## Pb2Pa2O7 (space group Cmmm)
DD-RSH-CAM with spin-orbit coupling results
calculated excess of the least direct gap over the band gap by DD-RSH-CAM: 0.76 eV

## triclinic BeNb48Si15 (space group P1, No. 1), (100) surface
r²SCAN results
surface energy: 2.5 J/m²